Formula	System	Functional	Result
gas-phase reaction SnCl3(OiPr) → SnCl3 + OiPr	-	PBE0-D3(BJ)	interatomic distance from tin to the oxygen atom of the leaving ligand in the reactant 1.930 Å; Σ(Wiberg-Mayer bond orders) to the leaving ligand 0.76; relaxed force constant of the bond that breaks 352 N/m; net charge on the dissociating ligand in the undissociated reactant from Bader analysis -0.56 e; bond snapping energy (electronic, unrelaxed fragments) 309 kJ mol⁻¹
gas-phase reaction SnMe2(OH)2 → SnMe2(OH) + OH	-	PBE0-D3(BJ)	interatomic distance from tin to the oxygen atom of the leaving ligand in the reactant 1.976 Å; Σ(Wiberg-Mayer bond orders) to the leaving ligand 0.72; relaxed force constant of the bond that breaks 310 N/m; net charge on the dissociating ligand in the undissociated reactant from Bader analysis -0.67 e; bond snapping energy (electronic, unrelaxed fragments) 405 kJ mol⁻¹
gas-phase reaction Sn(dmamp)2 → Sn(dmamp) + dmamp	dmamp: 1-dimethylamino-2-methyl-2-propoxo	PBE0-D3(BJ)	interatomic distance from tin to the oxygen atom of the leaving ligand in the reactant 2.060 Å; interatomic distance from tin to the nitrogen atom of the leaving ligand in the reactant 2.575 Å; Σ(Wiberg-Mayer bond orders) to the leaving ligand 0.89; net charge on the dissociating ligand in the undissociated reactant from Bader analysis -0.65 e; bond snapping energy (electronic, unrelaxed fragments) 409 kJ mol⁻¹